Computed values

Task: estimate the r²SCAN result for V substituting for Ga in MnGa4 (R-3m) (1 in 24).
Answer: density of states within about 0.4 eV of the Fermi level 0.281 states/eV per atom, spin polarisation near the Fermi level 2.91 %, net spin moment of the cell 2.672 μB and largest spin moment on one atom 2.275 μB